Calculated properties

compound & symmetry & functional & result \\
\hline
Ba$_{4}$Zr$_{3}$TiO$_{12}$ & I4mm & r2SCAN & electron effective mass m* 0.84 m0 \\
ScPt$_{3}$Zn$_{2}$ & P4/mmm & r2SCAN & orbital-resolved DOS at E$_{F}$ for Sc 3d (eV⁻¹ per Sc atom) 0.60; orbital-resolved DOS at E$_{F}$ for Pt 5d (eV⁻¹ per Pt atom) 0.20; orbital-resolved DOS at E$_{F}$ for Zn 3d (eV⁻¹ per Zn atom) 0.007 \\
NpPuO$_{6}$ & P$\bar{1}$ & r2SCAN+rVV10 shifted to the HSE06 gap & refractive index n (λ → ∞) 2.39; high-frequency relative permittivity 5.69; RI at 589 nm 2.57; Δn (long-wavelength limit) 0.274; birefringence value (Δn) at λ = 589 nm 0.438; E$_{onset}$ (direct absorption, α = 1/μm) 2.54 eV \\
KRuV2O8 & C2/m & r2SCAN shifted to the HSE06 gap & n(589 nm) nearly ⊥ ab 2.30; n (λ = 589 nm, E at 3° to a) 2.51; index of refraction along b at a wavelength of 589 nm 2.54 \\
TaRh$_{3}$Al$_{2}$ & P4/mmm & r2SCAN & volume 14 A^3/atom \\
Mg$_{17}$Al$_{11}$Ge & Cm & r2SCAN & elastic shear modulus 26.8 GPa; Young's modulus 69.0 GPa; Poisson's ratio 0.29; calculated density 2.28 g/cm^3; inverse volume compressibility 54.1 GPa; universal anisotropy index A^U 0.30 \\
CeRuIn$_{5}$ & P4/mmm & r2SCAN & theoretical E$_{gap}$ 0.0 eV \\
HgPuO4 & P21/c & r2SCAN+U & net spin moment 0.3 μB per atom \\